Computed values

## tetragonal SrMg₂Y in #123, (1 1 0) surface, 11.1 Å slab
r2SCAN meta-GGA results
N(E) within ~0.2 eV of E_F: 0.944 states/eV per atom

## triclinic SnHgS₂ in #2
HISS results
N(E) within ~0.2 eV of E_F: 0.244 states/eV per atom

## trigonal NiBiTe in #156
r2SCAN+rVV10 results
N(E) within ~0.2 eV of E_F: 0.393 states/eV per atom
mean Fermi velocity ⟨v_F⟩: 7.564 10⁵ m/s

## VTa2NbC4 in R-3m, (11-20) surface, 4.6 Å film
r2SCAN+SOC results
N(E) within ~0.2 eV of E_F: 0.531 states/eV per atom

## monoclinic Ta₆Nb₅ in #12, (0 0 1) surface, 6.2 Å slab
HSE06 hybrid DFT results
N(E) within ~0.2 eV of E_F: 0.820 states/eV per atom

## trigonal CuAs₂Se in #156, two-dimensional structure, 1L
HSE06+D3(BJ) results
N(E) within ~0.2 eV of E_F: 0.370 states/eV per atom

## La₃In₂Ge, (101̄0) surface slab, ~9 Å thick, indexed on the ordered crystal's axes
MS-PBEl results
N(E) within ~0.2 eV of E_F: 0.955 states/eV per atom

## tetragonal nickel monosilicide (NiSi) in #123, (1 1 0) surface, 9.2 Å slab
DFT-LDA results
N(E) within ~0.2 eV of E_F: 0.518 states/eV per atom